{"compound": "rhombohedral Cd2Mn5Te7", "space_group": "R3m", "system": "in the Cd2Zn5Te7 lattice", "method": "r2SCAN meta-GGA", "average nearest-neighbour interatomic distance [Å]": 2.689, "Mn-site bond length averaged over the 4 nearest neighbours [Å]": 2.685}
{"compound": "WIr4Al5", "space_group": "P4/mmm", "method": "OFR2", "calculated bandgap [eV]": 0.0}
{"compound": "rhombohedral MgLu2SiO6", "space_group": "R-3", "method": "MACE-MPA-0 (machine-learned potential)", "Voigt–Reuss–Hill shear modulus [GPa]": 69.67, "Young's modulus (Voigt–Reuss–Hill average) [GPa]": 172.8, "elastic constant C11 [GPa]": 271.8, "elastic constant C12 [GPa]": 88.99, "elastic constant C13 [GPa]": 15.62, "elastic constant C33 [GPa]": 229.9}
{"compound": "KNa3Pt2H4", "space_group": "P-4m2", "method": "PET-OMAD-S (machine-learned potential)", "atomic volume [Å³/atom]": 18}